* O₈ScV₂Y [No. 119]: HSE06 (remark: doubtful: it includes the strain energy of another functional's geometry) YVO₄–ScVO₄ mixing energy (I41/amd endmembers as reference) 16.72 meV per atom